DFT results

ωB97X-D3(BJ) predicts that gaseous YCl2(OSiMe3)⁻ (doublet, anion of: dichloro(trimethylsiloxo)yttrium) has a central atom–ligand distance d(Y–Cl) of 2.522 Å, a distance between the yttrium and oxygen atoms of 2.056 Å, a Cl–Y–Cl angle of 113 degrees, a smallest chlorine–yttrium–oxygen angle of 107 degrees and a largest angle subtended at Y by Cl and O of 109 degrees.